| crystal | symmetry | system | theory | remark | result |
|---|---|---|---|---|---|
| hydroxylated m-ZrO2(-111) at a bridging OH coverage of 4.5 nm⁻² | - | surface Zr atom (bonded to 6 O, and to Cl of the adsorbate; 1.6 Å below the adsorbate-free surface's top heavy atom; one of 2 alike) beside the adsorbed product of the step O-H* + BCl3 → O-BCl2* + HCl, θ = 0.75 nm⁻² | r2SCAN ΔSCF on r2SCAN+rVV10 geometries | its lab check passed, but had no case like this; its calibration, in a metal, may not carry over; the product may have lower forms; less sure for a transition metal in a compound | E_B(Zr 3d5/2) (adsorbate-free surface E_vac = 0, calibrated to one experimental line) 186.18 eV |
| zinc telluride | #216 | under (111)[1-10] shear, all other stress components relaxed | r2SCAN | - | Zn-Te bond length (most elongated bond of this type) under a shear strain of 17.5% 2.679 Å; Zn-Te bond length (most elongated bond of this type) under a shear strain of 21% 2.692 Å; Zn-Te bond length (most elongated bond of this type) under a shear strain of 24.5% 2.707 Å; Zn-Te bond length (most elongated bond of this type) under a shear strain of 28% 2.723 Å; Zn-Te bond length (most elongated bond of this type) under a shear strain of 31.5% 2.741 Å; Zn-Te bond length (most elongated bond of this type) under a shear strain of 35% 2.761 Å |
| amino-functionalized (001) facet of monoclinic-phase HfO2, carrying 3.8 NH2 bridges and 3.8 OH bridges per nm² | - | F atom (bonded to B, and to Hf of the surface) of intact adsorbed BF3, θ = 0.95 nm⁻² | PBEsol ΔSCF on r2SCAN+rVV10 geometries | its lab check passed, but had no case like this; the surface is metastable, as it has a lower form | E_B(F 1s) (adsorbate-free surface E_vac = 0, calibrated to one experimental line) 690.42 eV |
| adsorbate-free Ru(0001) | - | band of the symmetric N-C stretch of CH3 bonded to N (one mode per cell) at the reacting site before the step NMe2* + H* → HNMe2 (earlier: HNMe2 dissociates at a bond to H), 1.0 nm² surface cell | PBEsol | - | avg. bond length (stretching bonds) 1.457 Å |
| aluminium phosphide | #216 | brittle cleavage parallel to the (100) crystallographic plane | r2SCAN | this method missed its lab check; may depend on the slab's thickness; leaves out plastic flow and lattice trapping | minimum Griffith mode-I fracture toughness over crack-front directions 0.63 MPa m^0.5; Griffith K_Ic for the toughest crack-front direction 0.64 MPa m^0.5 |
| ZrSi2 | Cmcm | Be on Si's site, the lowest of the inequivalent sites | PBEsol on r2SCAN geometries | not checked against measurements | heat of solution of beryllium (references: bulk Be and bulk Si) 0.21 eV |
| amorphous In-Zn-O with In:Zn = 1:1 | - | O atom (bonded to 3 In and 1 Zn; 3.99 Å from the defect) at interstitial H (charge -1; as a hydroxyl; nearest metals Zn at 2.6 Å, Zn at 2.6 Å, In at 2.7 Å, In at 2.7 Å and Zn at 3.0 Å) | HSE06 on r2SCAN geometries | such values missed their lab check; a learned potential made the glass; it may ionize in a larger cell; metals trap two of the electrons, and in HSE06 such forms are almost never as stable as charge +1; includes a lasting rearrangement of the glass; the sign means little, as η is near 1 | ¹⁷O quadrupole coupling C_Q (eQV_zz/h) 3.33 MHz |
| O vacancy (V_O) near the interface in Al-doped HfO2 on SiO2 on Si(001) | - | 0.2 Å into the amorphous HfO2 from interface 3, the second interface of SiO2 with HfO2, total charge 0, reaction: the O vacancy + H2 → 2 H on its cations | r2SCAN + transition-state theory with a kT/h prefactor | one path at one site in one model; may include a change elsewhere in the stack; not checked against measurements | lg(k_f/s⁻¹), ZPE-corrected, at 125 °C 9.5; lg(k_f/s⁻¹), ZPE-corrected, at 400 °C 11.1; log10 k_r (s⁻¹, ZPE-corrected, T = 125 °C) 9.4; log10 k_r (s⁻¹, ZPE-corrected, T = 400 °C) 11.1 |